First-principles data

Rh(111) with subsurface interstitial H, most stable subsurface site within 2.15 Å of the surface, 1.8 H per nm² by rev-vdW-DF2 -> h_H above the clean-surface top atomic plane -0.68 Å, distance between H and the closest Rh atom 1.79 Å, H Bader charge -0.08 e
adsorbed HBr on Si-terminated NbSi2(10-12) by rev-vdW-DF2 (remark: this method missed its lab check on binding energies) -> harmonic Gibbs free energy of adsorption at 10 Pa and 200 °C 0.75 eV, harmonic Gibbs free energy of adsorption at 10 Pa and 300 °C 0.95 eV, harmonic Gibbs free energy of adsorption at 10 Pa and 400 °C 1.15 eV
tetragonal (P42/nmc) phase of HfO2 doped with Dy on 18.8% of cation sites, with 4.69% of the O sites vacant for charge compensation, σ = 0, single SQS configuration, Hf26Dy6O61 by r2SCAN meta-GGA (remark: the same calculation in r2SCAN+rVV10 missed its lab check; the polar phase is strongly distorted; the tetragonal cell is distorted, and is tetragonal only on average; nearer to cubic than to tetragonal) -> ΔE relative to the polar Pca2_1 phase -49.9 meV per formula unit
4H-SiC, defect pair of phosphorus at the carbon position and a missing carbon atom (PC–VC), 4H polytype, charge +2, spin 1/2, on the quasi-cubic site of C and the quasi-cubic site of C, about C1 symmetry, nucleus: C with 4 Si at 1.87 to 1.90 Å, 4.96 Å from the atom with the most spin, mean of 2 alike by DD-PBE0 on HSE06 geometries -> A_iso(¹³C) 22.9 MHz, anisotropic ¹³C HFC A_aniso (A∥ = A_iso + 2A_aniso) 3.35 MHz, net spin within the atom's Voronoi cell 0.033 electrons
reaction Ru(dmpd)2(g) + 3 H2(g) → Ru(s) + 7 C2H4(g), dmpd: 2,4-dimethylpentadienyl by rev-vdW-DF2 (remark: this method missed its lab check, putting depositions too far uphill) -> electronic energy of reaction 2.45 eV, Gibbs free energy of reaction at 200 °C and 1 bar partial pressure of each gas -0.46 eV, Gibbs free energy of reaction at 300 °C and 1 bar partial pressure of each gas -1.09 eV, Gibbs free energy of reaction at 400 °C and 1 bar partial pressure of each gas -1.69 eV
gaseous Hf(NCO)3, name: tris(isocyanato)hafnium by r²SCAN-D4//ωB97X-D3(BJ) (remark: not checked against measurements) -> first vertical ionization energy 7.65 eV, first adiabatic ionization energy 7.18 eV, vertical electron affinity (VEA) 1.16 eV, EA_adiab 1.20 eV, vertical detachment energy of the anion 1.40 eV
rhenium at the Σ5 (310)[001] symmetric tilt grain boundary in bcc molybdenum, 1 solute atom per 0.78 nm² by r2SCAN meta-GGA (remark: only its sign was checked against measurements) -> Rice-Wang change in work of separation per solute atom, solute at its most stable site on either fracture surface (negative if embrittling) 0.16 eV, W_sep(segregated) − W_sep(clean), solute at the lowest-energy site on either fracture surface 0.03 J/m^2
tetragonal (P42/nmc) phase of HfO2 doped with Ga on 18.8% of cation sites, with 4.69% of the O sites vacant for charge compensation, σ = 0, single SQS configuration, Hf26Ga6O61 by r²SCAN+rVV10 (remark: the tetragonal cell is distorted, and is tetragonal only on average) -> ECN of Ga 4.5, average bond distance of Ga to its bonded neighbors 1.907 Å, ECN of Hf 6.5, average bond distance of Hf to its bonded neighbors 2.123 Å, ECN of O 3.1, average bond distance of O to its bonded neighbors 2.079 Å
monoclinic InGaZnO4 (P2/m), manganese at the gallium position (MnGa), cation-ordered cell, minimum-energy defect configuration for every charge state by r2SCAN meta-GGA (remark: the supercell may bias an open shell's anisotropy; not checked against measurements) -> dE_f/dε_∥ ((001) biaxial strain, tension positive, charge state -1, E_F = E_VBM) -109 meV/%, formation energy change per unit tensile strain under [100] uniaxial stress, q = -1, E_F at the valence band maximum -11 meV/%
polar orthorhombic (Pca21) HfO2 with Al on 12.5% of the cation sites and compensating vacancies on 3.12% of the O sites, with the dopants filling adjacent cation planes in turn, normal to the polar phase's b axis, stress-free, Hf28Al4O62 cell, lowest unconstrained path found for polarization reversal in 32 formula units by r2SCAN meta-GGA (remark: not checked against measurements) -> energy barrier for polarization reversal 20.8 meV per formula unit
otherwise H-covered Si(001)-2×1, band of the rock of SiH3 bonded to Si (2 modes per cell) at the reacting site after the step Si2H6(g) → Si2H5* + H* (at the two atoms of one dimer (bare Si and bare Ge)), 2.4 nm² cell by r²SCAN+rVV10 (remark: the product may have lower forms) -> proportion of the band due to the named motion 65 %
reaction AlH2(Cp)* → AlH(Cp)* + H* on Al-terminated Al3Ti(110) by harmonic transition-state theory on rev-vdW-DF2 (remark: this method missed its lab check on barriers) -> log10 of the forward rate constant in s⁻¹ at 200 °C 8.9, log10 of the forward rate constant in s⁻¹ at 300 °C 9.7, log10 of the forward rate constant in s⁻¹ at 400 °C 10.4, log10 of the reverse rate constant in s⁻¹ at 300 °C, per site at unit coverages 10.4, log10 of the reaction probability per gas-surface collision at 300 °C 0.0
gas-phase dissociative electron attachment e⁻ + SiH2Ph → SiH2 + Ph⁻ by PBE0-D3(BJ)//ωB97X-D3(BJ) (remark: not checked against measurements) -> thermodynamic energy threshold E_thr at 0 K 2.49 eV
the aqueous cleavage of the Si-N bond of Si(NHSiH3)(NH2)2-NH2 (a cluster model of silicon nitride) by water, 3 further explicit waters, in pure water, associative path by LC-ωPBE-D3(BJ)/SMD//B3LYP-D4 (remark: this method missed its lab check; in ωB97M-V/SMD it lies below a neighboring minimum, so is no barrier from that side) -> Gibbs free energy change at 25 °C from the isolated reactants to the third transition state (transfer of hydrogen) -4.2 kJ mol⁻¹
alpha-Al2O3 (R-3c), C on Al's site next to interstitial O, charge +1, C1 symmetry, local vibrational mode: the 2nd highest of 4, shared by the defect's C and O by r2SCAN meta-GGA -> fraction of the mode's kinetic energy localized on the defect's C atom 0.70, fraction of the mode's kinetic energy localized on the defect's O atom 0.15, squared amplitude of the normalised mass-weighted eigenvector on one O atom at a distance of 1.41 Å from the defect C 0.04, squared amplitude of the normalised mass-weighted eigenvector on one O atom at a distance of 1.38 Å from the defect C 0.02, squared amplitude of the normalised mass-weighted eigenvector on one O atom at a distance of 1.42 Å from the defect C 0.02, angle between the c axis and the displacement of the defect C atom 50 °
gaseous GaMe(NMe2), name: (dimethylamido)(methyl)gallium by ωB97X-D3(BJ) -> center–ligand internuclear distance R(Ga–C) 1.994 Å, Ga–N separation 1.840 Å, θ_C-Ga-N 117 °
bixbyite Y2O3, fluorine at the oxygen position (FO), charge 0, spin 1/2, about C1 symmetry, nucleus: O with 4 Y at 2.21 to 2.29 Å, 4.32 Å from the atom with the most spin by PBEsol on HSE06 geometries (remark: this charge is never the stable one) -> isotropic part of the ¹⁷O hyperfine tensor -11.9 MHz, b(¹⁷O) in A∥ = a + 2b -2.93 MHz, ¹⁷O quadrupole coupling constant -0.86 MHz, net spin within the atom's Voronoi cell 0.057 electrons
MeSO3H adsorbed on amorphous SiO2 with 2.1 OSiMe3 and 2.1 OH per nm², molecularly adsorbed at 0.69 per nm² by rev-vdW-DF2//r²SCAN+rVV10 (remark: not checked against measurements; distant slab atoms move, so it may depend on the cell's size; one small patch, and a learned potential made the glass; the surface is metastable, as it has a lower form) -> binding energy to the surface (negative if bound) -0.84 eV
rutile TiO2 with 2 Ge for Ti in 8 formula units, one quasi-random cell, stress-free, space group Cm, the ideal rutile cell's axes a ≤ b by r²SCAN+rVV10 (remark: not checked against measurements) -> lattice constant a 4.538 Å, cell length b 4.538 Å, c 2.940 Å, V_cell/Z 30.27 Å^3
the gas-phase dissociation RuOF → RuO + F by r²SCAN-D4//ωB97X-D3(BJ) (remark: not checked against measurements; a ground state's spin is unsure) -> energy required to break the bond at T = 0 K 4.50 eV
tetragonal (P42/nmc) phase of Hf0.5Zr0.5O2 doped with Ca on 6.25% of cation sites, with 3.12% of the O sites vacant for charge compensation, 0% biaxial strain relative to the polar phase's (111) plane, lowest-energy orientation for this phase, one Hf15Zr15Ca2O62 SQS cell by r²SCAN+rVV10 (remark: the tetragonal cell is distorted, and is tetragonal only on average) -> average Born effective charge of Ca 2.53 e, average Born effective charge of Hf 5.21 e, average Born effective charge of Zr 5.33 e, average Born effective charge of O -2.63 e
single Cu adatom at a close-packed step on the W(110) surface by RPBE -> E_step − E_terrace (adatom at the lower step edge) -0.355 eV
substrate-free Hf0.5Zr0.5O2 film with a thickness of 6 cation layers, cut parallel to the (001) plane of the polar Pca21 crystal, alternating hafnium and zirconium planes, polar direction c, 1 by 2 cell of area 53 Å² in which the positive face gains 3 F⁻ and the negative face has 3 O replaced by F by r²SCAN+rVV10 (remark: not checked against measurements; includes the effect of the field from its faces' net charge; it may have no barrier to the lower form; only metastable) -> slab excess energy over the bulk crystal and isolated HF and H2O at 0 K, divided by the combined area of both faces 0.671 J/m^2, E_rel w.r.t. bulk monoclinic P21/c, HF(g) and H2O(g) at 0 K 223.9 meV per cation, excess energy over the most stable geometry identified for the same slab 6 meV per cation
single gas-phase pair of neutral Xe and Tl atoms, lowest unrestricted SCF solution located by scalar-relativistic r²SCAN -> total spin squared ⟨S²⟩ at an interatomic distance of 1.5 Å 0.76, total spin squared ⟨S²⟩ at an interatomic distance of 1.6 Å 0.76, total spin squared ⟨S²⟩ at an interatomic distance of 1.8 Å 0.76, total spin squared ⟨S²⟩ at an interatomic distance of 2 Å 0.76, total spin squared ⟨S²⟩ at an interatomic distance of 2.2 Å 0.76, total spin squared ⟨S²⟩ at an interatomic distance of 2.4 Å 0.75